Formula & Case & Functional & Remark & Result \\
\hline
bond-breaking step RuO$_2$* → RuO* + O* on carbon-precovered ruthenium (0001), 3.9 C nm⁻² & 1.02 nm² surface supercell & harmonic transition-state theory on RPBE//rev-vdW-DF2 & the search may have missed a lower arrangement of the layer; any barrier to entering the layer is left out & log10 γ (reaction probability per gas-phase collision with the surface, no blocking by the layer, 300 °C) 0.0 \\
a-In–Ga–Zn–O with cation ratio In:Ga:Zn = 1:3:2 & O atom (neighbours Ga at 1.92 Å (which has 4 O), Ga at 1.97 Å (4 O), In at 2.18 Å (5 O); 2.51 Å from the defect) at an O vacancy (charge +2; the missing O was bonded to 1 In and 2 Ga; nearest metals Ga at 2.3 Å, In at 2.3 Å, Ga at 2.8 Å, Ga at 3.2 Å and Ga at 3.2 Å) & DFT (r2SCAN) & such values missed their lab check; a learned potential made the glass & electric quadrupole coupling constant C_Q of the O-17 nucleus 6.17 MHz; asymmetry parameter η of the electric field gradient tensor 0.56 \\
a Ge dangling bond (backed by three Ge) with added H near the interface of Al2O3 on Ge(001) & 0.5 Å into the Ge from interface 2, the lower (001) face of Ge against Al2O3 & hybrid DFT (HSE06) & one site in one model; a lower structure may be missing; not checked against measurements & binding energy of H relative to a free H atom (positive if bound), charge state 0 before and after binding 2.98 eV; dissociation energy to release a free H atom with the Fermi level at the VBM of Ge (positive if bound) 2.98 eV; E$_b$ vs. free H atom (E$_F$ at Ge midgap, positive if bound) 2.72 eV; E$_b$ vs. free H atom (E$_F$ = E$_C$ of Ge, positive if bound) 2.39 eV \\
H$_2$S adsorbed on Pt(111)-(2×2)-O with 0.25 ML O in fcc hollows & 0.94 intact molecules per nm² & rev-vdW-DF2 & not checked against measurements & adsorbate binding energy E$_b$ (more negative = stronger binding) -1.10 eV \\
Al-doped Ge (Fd-3m, 6.8×10²⁰ cm⁻³, 1.56 at.% substitutional Al) & periodically doped with neutral impurities, r2SCAN cell parameters from before doping, excluding SOC, CB edge read at the L point & TASK on r2SCAN geometries & not checked against measurements & Fermi level position below the valence band maximum of the undoped host at the same hole concentration with a jellium background 0.360 eV \\
InGaZnO$_4$ in the amorphous phase & In atom (bonded to 5 O; 2.20 Å from the defect) at an O vacancy (charge +2; the missing O was bonded to 2 In and 2 Zn; nearest metals Zn at 2.0 Å, In at 2.2 Å, In at 2.5 Å, Zn at 2.6 Å and Ga at 3.1 Å) & DFT (r2SCAN) & such values missed their lab check, which had only other elements; a learned potential made the glass; includes a lasting rearrangement of the glass & ¹¹⁵In C_Q 270 MHz; asymmetry parameter η of the electric field gradient tensor 0.61 \\
N on O's site in amorphous Ga2O3 & at an O site originally bonded to Ga at 1.79 Å, Ga at 1.86 Å, Ga at 1.98 Å & hybrid DFT (HSE06) & a learned potential made the glass; not checked against measurements, and a related check on crystals missed; the RPA puts such levels lower in energy; one site in one model & (1+/1-) transition level below the conduction band 1.79 eV \\
amorphous SiO$_2$ surface bearing 4.1 OH groups per nm² & RuO4 adsorbed on a full inhibitor layer of butylphosphonic acid (bound by BuPO3H2 + OH* → PC4H10O3* + H2O; 3.4 per nm²), 1.45 nm² surface unit cell & transition-state theory on optB88-vdW//r2SCAN+rVV10 & not checked against measurements; one patch of a glass that a learned potential made; the slab has a lower form; with estimated vibrations & Arrhenius activation energy for molecular desorption (250 °C) 0.52 eV; log10 of the rate coefficient for molecular desorption in s⁻¹ at 150 °C 9.2; log10 of the rate coefficient for molecular desorption in s⁻¹ at 250 °C 10.4; log10 of the rate coefficient for molecular desorption in s⁻¹ at 350 °C 11.2 \\
oxygen vacancy near the a-HfO$_2$/a-In$_2$O$_3$ interface & 0.6 Å into the amorphous In2O3 from interface 1, total charge +1, reaction: H in the O vacancy → the vacancy + H on a nearby anion & r2SCAN + harmonic transition-state theory & one path at one site in one model; the products have a lower arrangement; only H's modes are counted; no tunnelling; not checked against measurements & kinetic isotope effect on the reverse rate constant, k$_H$/k$_D$, at 125 °C 5.5; kinetic isotope effect on the reverse rate constant, k$_H$/k$_D$, at 400 °C 2.9 \\
fluorinated rutile GeO2(110), with 5.6 terminal F and 5.6 bridging F per nm² & etch step *GeF2 + HCl(g) → *GeF2-Cl + H (on 1 O) (HCl splitting its H-Cl bond), at a site with one Ge that starts bonded to O at 1.84, O at 1.84, O at 1.86, O at 1.86, F at 1.92 and F at 1.92 Å, 1.07 nm² cell & r2SCAN+rVV10 & sensitive to the slab's thickness & highest occupied level of the slab relative to the vacuum level before reaction -9.76 eV; slab LUMO energy vs. vacuum before the reaction step -7.01 eV; out-of-plane dipole change per cell at the transition state (relative to the surface before reaction, positive outwards) -0.04 e Å \\
Mo (110), bare & MoCl5 adsorbed on a full inhibitor layer of p-toluidine (bound by toluidine → C7H8N* + ½ H2; 2.0 per nm²), 1.54 nm² surface unit cell & transition-state theory on optB88-vdW//r2SCAN+rVV10 & not checked against measurements; the adsorbed precursor is ionized, so this holds only at about one per cell; with estimated vibrations & Arrhenius activation energy for molecular desorption (400 °C) 2.69 eV; log10 of the rate coefficient for molecular desorption in s⁻¹ at 250 °C -9.1; log10 of the rate coefficient for molecular desorption in s⁻¹ at 400 °C -3.3; log10 of the rate coefficient for molecular desorption in s⁻¹ at 550 °C 0.4 \\
restructured a-Si$_3$N$_4$ with NH$_2$ and NH groups after adsorption of 1.7 HF molecules per nm² & surface unit cell of 1.16 nm² & r2SCAN+rVV10 & a rebuilt layer, which a real surface needn't reach; from a provisional projection; one patch of a glass that a learned potential made & mean ICOHP per F–Si bond, added F with 1 Si neighbours -8.54 eV; mean F-Si bond order (ICOBI) for added F bonded to 1 Si 0.62 \\